When Fe7PtN2 in P4/mmm, no. 123 is calculated with DFT-r2SCAN, the maximum magnetic moment on an individual atom is 3.07 μ_B, the spontaneous magnetization is 2.05 T, the abs((N_↑ − N_↓)/(N_↑ + N_↓)) at EF is 55 % and the energy change from FM to the most stable non-FM ordering is 29 meV per magnetic atom. We ran DFT-r2SCAN on the (11-20) surface of PdTl in P63/mmc and found that its surface energy per unit area is 0.66 J/m2. We ran DFT-r2SCAN on a (21-30)-oriented BaPd3Au2 surface in P6/mmm, no. 191 and found that its surface energy per unit area is 1.14 J/m2. When YGa in Pm-3m, no. 221 is calculated with DFT-r2SCAN, the bulk modulus B is 69 GPa. When Ti_As in As16S17 in P1, no. 1 is calculated with the study of a defect (r²SCAN+rVV10, against HSE06's band edges), the formation energy of the defect with the Fermi level at mid-gap, under growth conditions that favour it is 1.62 eV. When the (11-20) surface of YBiTe3 in R3m is calculated with the study of adsorption in HSE06+D4 (starting from r²SCAN+rVV10's structures), the ΔE_ads(CO) at the HSE06-D4 level is -0.71 eV. We ran DD-r²SCANH with spin-orbit coupling on SrSc2O4 in Pnma and found that its energy by which the lowest direct gap exceeds the band gap with the DD-r2SCANH functional is 0.00 eV. When Hf5Re4Cu in P4/mmm, no. 123 is calculated with DFT-r2SCAN, the theoretical density is 16.28 g/cm^3, the E_compound − E_competing phases is 34 meV/atom, the cohesive energy Ec is 6.91 eV atom⁻¹ and the Fermi-level density of states is 0.68 per eV per atom. When Zr3Au in Pm-3m, no. 221 is calculated with DFT-r2SCAN, the bulk modulus B is 118 GPa. We ran r²SCAN+rVV10 on Cu4Zn3Ga2 in R-3m, no. 166 and found that its shear modulus G is 37 GPa and its Young's modulus E is 101 GPa. We ran DFT-r2SCAN on Pt2CuSn in I4/mmm and found that its volume is 15.5 Å3/atom. We ran DFT-r2SCAN on ReSi7O16 in P1 and found that its theoretical density is 2.85 g/cm^3, its E_compound − E_competing phases is 132 meV/atom and its cohesive energy Ec is 6.29 eV atom⁻¹. When CaGa2O4 in P21 is calculated with DFT-r2SCAN, the shear modulus G is 39 GPa and the Young's modulus E is 95 GPa. When Bi4SiTe7 in P-3m1, no. 164 is calculated with r²SCAN+D4, the formation energy from the elements is -0.17 eV atom⁻¹. When Ta24Mo24C24F in P2/m, no. 10 (nonmagnetic calculation) is calculated with DFT-r2SCAN, the theoretical density is 12.11 g/cm^3, the cohesive energy Ec is 7.36 eV atom⁻¹ and the Fermi-level density of states is 0.383 per eV per atom. When a (211)-oriented Ca12Al14O33 surface in I-4, no. 82 is calculated with DFT-r2SCAN, the surface energy per unit area is 1.16 J/m2.